Calculated properties

1. PdNi (R-3m), (11-20) surface, 8.1 Å film: PBE γ_surf 1.67 J/m2
2. titanium nickel silicide TiNiSi2 (Pmn21), (100) surface plane, 7.6 Å film: PET-OMat-S (machine-learned potential) γ_surf 1.40 J/m2
3. intermetallic VAg3 (Pm-3m), (111) surface plane, 7.2 Å film: LDA (remark: doubtful: it includes the strain energy of another functional's geometry) γ_surf 1.47 J/m2
4. Hf2CuAl3 (Cm), (010) surface, 4.3 Å film: MACE-MPA-0 (machine-learned potential) γ_surf 1.48 J/m2
5. Hf2CN (R-3m), (10-10) surface, 4.6 Å film: LDA γ_surf 3.94 J/m2
6. In5P4As (Imm2), (100) surface, 8.5 Å film: PBE+D3(BJ) (remark: doubtful: it includes the strain energy of another functional's geometry) γ_surf 0.75 J/m2
7. CoZn (P6/mmm), (10-10) surface, 11.3 Å film: revPBE (remark: doubtful: it includes the strain energy of another functional's geometry) γ_surf 1.46 J/m2
8. intermetallic MgAu2Al (P63/mmc), (10-10) surface plane, 7.6 Å film: PBE γ_surf 1.24 J/m2
9. aluminum oxide Al2O3 (R3m), (11-20) surface plane, 9.0 Å film: PET-MAD-S 1.6 (machine-learned potential) γ_surf 1.71 J/m2; vs measured: Al2O3 (phase not stated): mean surface energy 0.905 J/m² (face)
10. magnesium telluride MgTe (P6422), (10-10) surface plane, 14.2 Å film: PET-OMAD-S (machine-learned potential) γ_surf 0.37 J/m2
11. InGa2Sb2Bi (P3m1), (11-20) surface plane, 6.7 Å film: PET-OMAD-S (machine-learned potential) γ_surf 0.42 J/m2
12. rhodium oxide RhO2 (P42/mnm), (001) surface plane, 6.2 Å film: PBE γ_surf 1.79 J/m2
13. Sr2ZrTiO6 (I4/m), (100) surface, 8.3 Å film: rigid-ion Morse (force field) γ_surf 1.72 J/m2
14. orthorhombic LaTaO4, (010) surface plane, 22.5 Å film: PBE γ_surf 0.67 J/m2
15. zircon-type YAsO4, (110) surface plane, 7.5 Å film: SevenNet-l3i5 (machine-learned potential) γ_surf 0.78 J/m2
16. rock-salt ZrN, (110) surface plane, 9.7 Å film: WC (remark: doubtful: it includes the strain energy of another functional's geometry) γ_surf 2.82 J/m2